a free-standing (112) film of 4 cation layers cut from tetragonal (P42/nmc) Hf0.5Zr0.5O2, indexed on a 3.6 × 3.6 × 5.2 Å cell, Hf and Zr in alternate planes, bare / r²SCAN+rVV10 (remark: not checked against measurements; the film left that phase as it relaxed, and what it became depends on the search) / excess energy per surface area (mean of both faces, relative to the crystal): 1.706 J/m² / energy relative to the bulk monoclinic (P21/c) phase: 1071.1 meV per cation / magnitude of the difference between its faces' vacuum levels: 0.00 eV
Al(N(CH3)3) on the Al/Ni-terminated NiAl(110) surface / rev-vdW-DF2 / net Bader charge on the adsorbate: 0.90 e / work function change on adsorption (one adsorbate per 0.94 nm²): -2.32 eV / highest harmonic wavenumber of the adsorbate: 3038 cm-1
one added water molecule (whole or as two hydroxyls) in amorphous In-Zn oxide (In:Zn = 1:3), at a site beside a void where it rests at charge 0 as two hydroxyls, with O bonded to Zn at 2.00 Å, Zn at 2.20 Å, In at 2.30 Å, and O bonded to Zn at 2.04 Å, Zn at 2.15 Å, Zn at 2.19 Å / HISS (remark: a learned potential made the glass; not checked against measurements, and a related check on crystals missed; one site in one model; includes a lasting rearrangement of the glass) / energy as two hydroxyls less that as the whole molecule: -0.13 eV
gaseous Fe(CO)5, name: pentacarbonyliron / B2GP-PLYP-D3(BJ)//ωB97X-D3(BJ) (remark: this method's mean absolute error is over its lab check's limit; the double hybrid and the other functionals disagree) / adiabatic ionization energy: 9.48 eV
otherwise H-covered Si(111), reaction Cl* + H* → HCl(g) (recombinative desorption) at two neighbouring top atoms (Si-Cl and Ge-H), 1.15 nm² cell / HSE06-D3(BJ)//r²SCAN+rVV10 (remark: r2SCAN+rVV10 missed its lab check on barriers; a state with two lone dangling bonds may have a lower, spin-polarized form; the saddle may be that of another motion) / activation barrier: 2.68 eV / reverse barrier (from the adsorbed products): 0.03 eV / overall barrier (largest rise from any state to a later one, desorption included): 2.92 eV
gas-phase dissociative ionization e⁻ + ZnCl2(NHMe2) → ZnCl(NHMe2) + Cl⁺ + 2 e⁻ / PBE0-D3(BJ)//ωB97X-D3(BJ) (remark: not checked against measurements) / thermochemical threshold energy at 0 K: 17.59 eV
β-Si3N4 (P63/m), C on Si's site next to interstitial H, net spin 0 μB at charge +1 and 1 μB at charge 0 / HISS + one-dimensional multiphonon theory with HSE06 coupling (remark: one charge is never the lowest (negative U); one vibration describes it poorly; such values missed their lab check badly, and real capture can be far faster) / direct multiphonon capture cross-section at 300 K (hole capture at charge 0): 2.6e-22 cm²
the reaction Ru(tmm)(CO)3* → Ru(CH2C(CH)CH2)(CO)3* + H* on Ru(0001) precovered with 7.5 H per nm², 1.59 nm² cell, tmm: trimethylenemethane / r²SCAN+rVV10//rev-vdW-DF2 (remark: the same calculation in rev-vdW-DF2 missed its lab check on clean surfaces' barriers) / energy of the transition state relative to the gas-phase reactant: -3.37 eV / energy of the transition state less that on the clean surface, both relative to the gas: 0.24 eV
N adatoms on the Si-terminated (011) surface of IrSi (axes b < a < c), supercell area of 1.57 nm² / rev-vdW-DF2 / work function (0.6 per nm²): 5.00 eV / mean Bader charge per adsorbate (0.6 per nm²): -1.28 e
gas-phase reaction GeCl3(O2CH) → GeCl3 + O2CH / ωB97M(2)//PBE0-D3(BJ) (remark: not checked against measurements) / bond dissociation enthalpy at 298 K: 381.1 kJ/mol
bare W(110), MoCl5 adsorbed on a full inhibitor layer of ethanol (bound by EtOH → C2H5O* + ½ H2; 6.7 per nm²), less one molecule per cell,, 1.48 nm² cell, gas at 10 Pa / transition-state theory on optB88-vdW//r²SCAN+rVV10 (remark: not checked against measurements; each molecule is taken to wait as the bound ion; it binds more strongly between the inhibitors; the adsorbed precursor is ionized, so this holds only at about one per cell; the reference layer relaxed to a lower form; with estimated vibrations) / log10 of the equilibrium fractional coverage by the intact molecule, ignoring reactions (400 °C): 0.0
adsorbed CF3 on Rh(111) with preadsorbed I at 4.0 atoms/nm², supercell area of 1.01 nm² / rev-vdW-DF2 (remark: this method missed its lab check on clean surfaces) / formation energy (against HF(g), CH4(g) and H2(g)): 2.07 eV / change in adsorption energy from the clean surface (positive if weaker): -0.03 eV
amorphous-phase InGaZnO4, Ga atom (bonded to 4 O; 3.40 Å from the defect) at interstitial H (charge -1; as H on metal; nearest metals Ga at 1.7 Å, Zn at 1.7 Å, Ga at 3.0 Å, In at 3.3 Å and Ga at 3.4 Å) / r²SCAN (remark: not checked against measurements; a learned potential made the glass; the structure isn't a minimum in HSE06; usually not the lowest form at this charge; without the cell's charged background, about 0.2 eV higher per unit of positive charge; with the core hole its sign may differ) / initial-state Ga 1s binding-energy shift (relative to its element's mean in the defect-free film): -0.02 eV / initial-state Ga 1s binding-energy shift (relative to the same atom without the defect): 0.12 eV
an isolated pair of neutral P and Kr atoms, lowest electronic state found, relative to the separate atoms / scalar-relativistic Hartree-Fock (remark: not checked against measurements) / interaction energy (1.1 Å apart): 80.39 eV / interaction energy (1.2 Å apart): 54.87 eV / interaction energy (1.3 Å apart): 37.42 eV / interaction energy (1.4 Å apart): 25.68 eV / interaction energy (1.5 Å apart): 17.86 eV / interaction energy (1.6 Å apart): 12.66 eV
Si(CH3)3* → Si(CH3)2* + CH3* on Mo(110) / harmonic transition-state theory on r²SCAN+rVV10//rev-vdW-DF2 (remark: the same calculation in rev-vdW-DF2 missed its lab check on barriers) / log10 of the forward rate constant in s⁻¹ (200 °C): 7.8 / log10 of the forward rate constant in s⁻¹ (300 °C): 8.7 / log10 of the forward rate constant in s⁻¹ (400 °C): 9.3 / log10 of the backward rate constant in s⁻¹ (300 °C, per site at unit coverages): 4.0
a-In–Ga–Zn–O with cation ratio In:Ga:Zn = 10:1:1, O atom (bonded to 4 In at 2.17 to 2.30 Å), undefected host, quenched structure no. 4 / HSE06 on r²SCAN geometries (remark: such values missed their lab check; a learned potential made the glass) / quadrupole coupling C_Q of ¹⁷O: 2.42 MHz
dissociative electron ionisation of an isolated MnBr2 molecule giving neutral MnBr, Br⁺ and 2 outgoing electrons / ωB97M-V//ωB97X-D3(BJ) (remark: not checked against measurements) / thermochemical threshold energy at 0 K: 15.65 eV
the reaction Si2H6* + Br* → SiH3SiH2* + HBr* on Si-terminated C54-TiSi2(111) precovered with 8.8 Br per nm², 1.36 nm² cell / harmonic transition-state theory on RPBE//rev-vdW-DF2 (remark: the surface itself rearranges; an adsorbed state may be short-lived; the layer rearranges into a higher form than its reference, and a lower one may exist; the layer has a lower arrangement that the search missed; the barrier may be too high, as the path starts above the reactants' lowest state; the layer rearranges into a lower form than its reference; the search may have missed a lower arrangement of the layer; may include a further rebuilding of the surface; the layer is metastable) / log10 of the backward rate constant in s⁻¹ (300 °C, per site at unit coverages): 3.4
first-order saddle point on the gas-phase potential energy surface for WCl5 + cyclo[OSiH2OSiH2OSiH2] → W(OSiH2OSiH2OSiH2Cl)Cl4, doublet path; second reactant: a molecular model of a siloxane ring of three Si; surface modeled: silica / ωB97X-D3(BJ) / W-Cl distance (breaking bond): 2.50 Å / W-Cl Mayer bond order (breaking bond): 0.51 / Si-O distance (breaking bond): 2.04 Å / Si-O Mayer bond order (breaking bond): 0.44 / W-O distance (forming bond): 1.96 Å / W-O Mayer bond order (forming bond): 0.70
amorphous In-Ga-Zn oxide (In:Ga:Zn = 4:2:3), O atom (bonded to 2 In, 1 Ga and 1 Zn at 1.83 to 2.33 Å), defect-free, quenched sample 3 / LAK on r²SCAN geometries (remark: such values missed their lab check; a learned potential made the glass) / quadrupole coupling C_Q of ¹⁷O: -3.60 MHz
LaIr3B2 (P6/mmm), relaxed using the r2SCAN functional / r²SCAN + Boltzmann transport with a constant mean free path (remark: this method missed its lab check; so anisotropic that a polycrystal's value can lie far from the mean) / ordinary weak-field Hall coefficient at 295 K (negative if electron-like) (field along a): 1.60 ×10⁻¹⁰ m³/C / ordinary weak-field Hall coefficient at 295 K (negative if electron-like) (field along c): 6.30 ×10⁻¹⁰ m³/C / ordinary weak-field Hall coefficient at 295 K (negative if electron-like) (averaged over directions): 3.16 ×10⁻¹⁰ m³/C
Cu (Fm-3m), substitutional palladium dopant (Pd_Cu) / LAK + defect scattering theory / residual resistivity in the dilute limit: 0.727 μΩ cm per at.%
polar o-phase (Pca21) HfO2 (011) film with 8 layers of metal ions and vacuum on both sides, polar along c, each face carrying 1 NH in place of 1 O per 37 Å² / r²SCAN+rVV10 (remark: not checked against measurements; includes the effect of the field from its faces' net charge; it may have no barrier to the lower form; only metastable) / excess stress per face along the cell's 5.22 Å edge (positive if tensile): -2.18 N/m / excess stress per face perpendicular to the cell's 5.22 Å edge (positive if tensile): 2.66 N/m / magnitude of the shear excess stress per face along the cell's 5.22 Å edge: 2.36 N/m
hydroxylated m-ZrO2(-111) with 4.5 × 10¹⁴ bridging OH/cm², bis(ethylcyclopentadienyl)ruthenium adsorbed on a full inhibitor layer of butylphosphonic acid (bound by BuPO3H2 + OH* → PC4H10O3* + H2O; 4.5 per nm²), less one molecule per cell,, surface cell area 1.33 nm² / ωB97M-V//r²SCAN+rVV10 (remark: not checked against measurements; the reference layer relaxed to a lower form) / molecular adsorption energy (negative if bound): -1.12 eV